{"formula": "the gas-phase reaction CH3CH2C(O)CHCHCCH → CHCCHCHCO + C2H5", "xc": "CCSD(T)//PBE0-D3(BJ)", "reaction enthalpy at 298 K [kJ mol⁻¹]": 326.5}
{"formula": "perovskite SrTiO3/CaTiO3 (111) superlattice", "case": "3/1 cation-layer period, stress-free, P1 symmetry", "xc": "r2SCAN+rVV10", "remark": "not checked against measurements", "ECN of Ca": 8.8, "Δr_max(Ca) from the ideal site [Å]": 0.16, "average length of the bonds to titanium [Å]": 1.946, "shortest Ti–X bond (X = any bonded atom) [Å]": 1.893, "ECN of Ti": 5.9, "Δr_max(Ti) from the ideal site [Å]": 0.12}
{"formula": "α-PbO2-type polymorph of TiO2 with 2 substitutional Lu (Ti site) and 1 O vacancy per 8 TiO2 units", "case": "most stable arrangement identified, P1 cell fully relaxed at 0 GPa", "xc": "HSE06 on r2SCAN+rVV10 geometries", "remark": "not checked against measurements; the α-PbO2-type cell is probably only metastable; the α-PbO2-type cell is partly reconstructed; the α-PbO2-type cell's phonons weren't tested; 4f levels left out", "calculated VBM–CBM gap [eV]": 4.42}
{"formula": "amorphous InGaZnO_x (In/Ga/Zn molar ratio 1/3/6)", "case": "O atom (bonded to 2 Ga and 1 Zn at 1.79 to 1.96 Å), quenched sample no. 1, free of defects", "xc": "r2SCAN", "remark": "such values missed their lab check; a learned potential made the glass", "¹⁷O quadrupolar coupling constant C_Q [MHz]": 4.90, "asymmetry parameter of the nuclear quadrupole interaction": 0.87}
{"formula": "GaInO4Zn", "sg": "P2/m", "case": "V_O-Sn_In complex, with cation ordering, the In site having 6 O at 2.19 Å on average and the O site 1 Ga + 3 In at 2.15 Å on average, spin moment 0 μB at charge +3 and 1 μB at charge +2, metastable form taken at charge +2", "xc": "HISS", "remark": "one charge is never the lowest (negative U); the pair isn't bound at some charges; one vibration describes it poorly; such values missed their lab check", "HR factor, q = +3, starting at the q = +2 geometry": 58, "effective phonon energy ħΩ in charge state +3, along the +3/+2 configuration coordinate [meV]": 20, "effective phonon energy ħΩ in charge state +2, along the +3/+2 configuration coordinate [meV]": 19, "emission FWHM at 0 K for hole capture in charge state +2 [eV]": 0.41}
{"formula": "Cu_i in amorphous ZrSiO4", "case": "charge state +1, averaged over cells", "xc": "r2SCAN", "remark": "a learned potential made the glass", "Bader charge of copper (Cu) at the saddle point of the diffusion hop [e]": 0.74, "total spin moment at the transition state (TS) of the hop [μB]": 0, "distance between Cu and the closest neighboring atom in the activated state of migration [Å]": 1.94, "deformation energy of the glass at the diffusion transition state [eV]": 0.81}
{"formula": "one Cu atom on free-standing monolayer 1H-WSe2 with one W vacancy", "xc": "r2SCAN+rVV10", "remark": "this method missed its lab check", "adsorption energy at the most stable site, relative to the isolated atom (positive = bound) [eV]": 5.07, "energy of the transition state for crossing the sheet, with the free atom as zero [eV]": -4.90, "formation energy at the most stable site, referenced to bulk Cu [eV]": -0.94, "energy of the penetration transition state referenced to bulk Cu [eV]": -0.77, "energy relative to an adatom on the pristine sheet at its deepest site [eV]": -3.75, "energy difference between the penetration transition state and an adatom on the pristine sheet, positive if the transition state is higher [eV]": -3.58}
{"formula": "cubic O3Y2", "case": "Ba_Y, at the 8a Wyckoff position, CN = 6 (O), d_avg = 2.28 Å, growth conditions most favourable for incorporation, Δμ(Ba) = -4.62 eV, Δμ(Y) = -8.04 eV, zero = pure element", "xc": "r2SCAN with HSE06 band edges + a polaron self-interaction correction", "remark": "not converged with the cell's size; not checked against measurements", "ΔE_f(q = 0) with the Fermi energy at the VBM [eV]": 2.36}